DFT results

We ran r2SCAN+U on Na2NiV2O4F6·2H2O (space group P21/c) and found that its fully spin-polarised energy range at the top of the valence band is 0.13 eV and its conduction band edge splitting ΔE_c between spin channels is 0.05 eV.